bare Mo(110), reaction TaCl5 → TaCl4* + Cl* at a full inhibitor layer of (dimethylamino)trimethylsilane (bound by SiMe3(NMe2) → SiC5H14N* + ½ H2; 2.0 per nm²), less one molecule per cell,, 1.54 nm² cell
functional: r²SCAN+rVV10
remark: not checked against measurements
apparent activation energy relative to the separated reactants: -4.92 eV
energy barrier with respect to the adsorbed state: 0.02 eV
E(adsorbed products) − E(separated reactants): -4.97 eV

amorphous SiO2 (4.1 OH per nm²) with Mo(NMe2)4 chemisorbed at a surface O-H site as O-Mo(NMe2)3* after loss of one dimethylamine molecule, reaction Mo(NMe2)3* + H2 → MoH(NMe2)2* + HNMe2, surface cell area 1.45 nm²
functional: rev-vdW-DF2//r²SCAN+rVV10
remark: not checked against measurements; a structure isn't fully relaxed; one patch of a glass that a learned potential made; the slab has a lower form
apparent activation energy relative to the separated reactants: 0.93 eV
reaction energy from the separated reactants to the separated products: 0.89 eV
desorption energy of the gaseous by-product: 0.66 eV